| Compound | Space group | Functional | Formation energy per atom [eV atom⁻¹] |
|---|---|---|---|
| Ga4O2(BO4)(BO3) | Pmn2_1, no. 31 | r2SCAN | -2.1 |